First-principles data

Task: estimate the RPBE//r²SCAN+rVV10 result for the removal of one surface atom as GeCl4(g) on (100)-(2×1) Si0.5Ge0.5 with a single H on each dimer atom, after trading 3.3 H per nm² for Cl (1.23 nm^2 surface supercell) (remark: not checked against measurements; an upper bound; one random arrangement of the alloy).
Answer: E_removal (easiest site found, any ligands from the surface) 6.62 eV

Q: What does r²SCAN+rVV10 give for the removal of one surface atom as SiCl4(g) on Si(110):H, one H on each top Si atom, after substituting Cl for 9.6 H per nm² (1.25 nm^2 surface supercell) (remark: not checked against measurements; an upper bound)?
A: The E_removal (easiest site found, any ligands from the surface) is 3.16 eV.